Computed values

Compound & System & Functional & Magnetization inside the outgoing fragment's atomic spheres at 120.43 fs [μ_B] & Magnetization inside the outgoing fragment's atomic spheres at 147.43 fs [μ_B] & Magnetization inside the outgoing fragment's atomic spheres at 183.43 fs [μ_B] & Magnetization inside the outgoing fragment's atomic spheres at 234.12 fs [μ_B] & Magnetization inside the outgoing fragment's atomic spheres at 297.11 fs [μ_B] & Magnetization inside the outgoing fragment's atomic spheres at 360.11 fs [μ_B] \\
\hline
monoclinic HfO$_2$($\bar{1}$11), initially bare, with O replaced by S at 6.9 per nm² & recoil ejection of HfS from the surface, kick along the outward normal to the group HfS as a whole with ligands that it shared with its neighbours, which has 4 Hf-S and 1 S-Hf bonds to the surface and whose Hf lies 1.21 Å below the highest atom, 1.31 nm² cell at 0 K, one trajectory after a recoil of 16.34 eV, the departing fragment being the kicked atoms with any ligands that hung on them, less any that have broken away & r2SCAN molecular dynamics & 0.00 & 0.06 & 0.01 & 0.24 & 0.17 & 0.30 \\